compound; symmetry; functional; remark; bulk-to-shear modulus ratio; P-wave velocity V_P [km s⁻¹]; transverse wave speed c_T [km s⁻¹]; average sound velocity [km s⁻¹]; Debye temperature [K]; κ_ph,min [W m⁻¹ K⁻¹]
BaY2O2; I4/mmm; r2SCAN+rVV10; metallic, and in good metals electrons carry most of the heat; 1.92; 3.90; 2.16; 2.41; 234; 0.49